First-principles data

Within r2SCAN meta-GGA, the O(N) defect (next to 1 Si) in orthorhombic CaSc2SiN4 (Cmcm) (1 in 16) is found to have a lattice constant a of 3.125 Å, a lattice constant b of 11.02 Å, a lattice constant c of 10.97 Å, a mean distance from the doped site to its nearest neighbour of 1.681 Å and a change in volume per atom of -0.033 %. Within r2SCAN meta-GGA, Zn substituting for Pd (site 1 of 2) in D022 TaPd3 (I4/mmm) (1 in 27) is found to have a lattice constant a of 3.899 Å, a lattice constant c of 7.979 Å, a mean distance from the doped site to its 12 nearest neighbours of 2.773 Å and a change in volume per atom of -0.116 %. The Sn(Fe) defect in calcite-type FeBO3 (1 in 8) was studied in r2SCAN meta-GGA, where its lattice constant a equals 4.652 Å, its lattice constant c equals 14.61 Å, its mean distance from the doped site to its 6 nearest neighbours equals 2.061 Å and its change in volume per atom equals 2.319 %. rhombohedral Hf2NbTi2C5 (R-3m) was studied in r2SCAN meta-GGA, where its lattice constant a equals 3.179 Å and its lattice constant c equals 38.76 Å.